| compound | symmetry | case | method | RPBE energy above the lower-energy polymorph in the attempt's report [meV/atom] |
|---|---|---|---|---|
| LaRuSi2 (lanthanum ruthenium silicide) | Cmcm | compare: structure | RPBE against the same structure relaxed again | 9 |
| Ba-Pd compound BaPd | P63/mmc | compare: structure | RPBE against the same structure relaxed again | 40 |